## the reaction C2H2* → CHC* + H* on Ni/Si-terminated NiSi(111) precovered with 13.0 Si per nm², 1.16 nm² cell
optB88-vdW//rev-vdW-DF2 results
remark: the same calculation in rev-vdW-DF2 missed its lab check on clean surfaces' barriers
energy barrier for the surface reaction from the adsorbed initial state: 1.68 eV
reverse barrier referenced to the products adsorbed separately: 1.17 eV
transition-state level on the energy profile, with the gas-phase reactant as zero: -0.83 eV
transition-state energy relative to that on the clean surface, both referenced to the gas phase: -0.01 eV

## ring cleavage of surface-bound cyclo[CCHCHCHCH] to give the open-chain species CHCHCHCHC* on Mo(321)
r²SCAN+rVV10//rev-vdW-DF2 results
remark: the same calculation in rev-vdW-DF2 missed its lab check; the barrier may be far too high, as the path may not begin at the reactant's lowest pose
energy barrier for the surface reaction from the adsorbed initial state: 1.11 eV

## fragmentation of a C6 chain adsorbed on Rh(111) into 2 surface-bound CCC species, chain-C6: a chain of bare carbon atoms
rev-vdW-DF2 results
remark: this method missed its lab check; the surface itself rearranges
energy barrier for the surface reaction from the adsorbed initial state: 1.59 eV

## Si(CH₃)₂(a) → SiCH₃(a) + CH₃(a) on the cobalt (0001) surface
r²SCAN+rVV10//rev-vdW-DF2 results
remark: the same calculation in rev-vdW-DF2 missed its lab check
energy barrier for the surface reaction from the adsorbed initial state: 0.66 eV